Calculated properties

r²SCAN predicts that ordered MgS<sub>0.5</sub>Se<sub>0.5</sub> (P-4m2, no. 115) has a theoretical direct band gap of 3.477 eV. DFT-LDA predicts that Al<sub>4</sub>CuInO<sub>8</sub> (R3m, no. 160) has a theoretical direct band gap of 0.494 eV. PBE0 gives AgCl<sub>2</sub>Li (I-42d, no. 122) a theoretical direct band gap of 4.838 eV. DD-RSH-CAM predicts that AsCl<sub>6</sub>K<sub>2</sub>Tl (R3, no. 146) ((11-20) plane strained biaxially by +1.6%, remaining dimensions unchanged) (remark: doubtful: the cells may differ in a second way, such as a distortion that only some of them made, so their differences needn't come from the stated change) has a theoretical direct band gap of 4.441 eV. DSH gives K2AuCuTe2 (C2/m) a theoretical direct band gap of 2.969 eV. DD-r2SCANH+SOC gives AsF4 (P1) (at 1.5 GPa) a theoretical direct band gap of 9.258 eV. evGW0@PBEsol gives AgBeGeLiS4 (I-4, tetragonal) a theoretical direct band gap of 2.895 eV. B1WC gives γ-indium monoselenide (at 4.5 gigapascals) a theoretical direct band gap of 1.278 eV. Experimentally, InSe (rhombohedral, R3m) at ambient pressure has a smallest direct gap of 1.35 eV. DD-PBE0 gives ordered Zn<sub>0.5</sub>Cd<sub>0.5</sub>SiAs<sub>2</sub> (I-4, no. 82) a theoretical direct band gap of 1.337 eV. GW (G₀W₀@HSE06) gives BiINa2O6 (No. 225) a theoretical direct band gap of 4.427 eV. HSE gives AsCdPSi (I2<sub>1</sub>2<sub>1</sub>2<sub>1</sub>, no. 24) (cell parameters taken from MgSiPAs) a theoretical direct band gap of 1.719 eV. HSE gives H<sub>2</sub>KO<sub>3</sub>PS (Cm, no. 8) a theoretical direct band gap of 6.000 eV.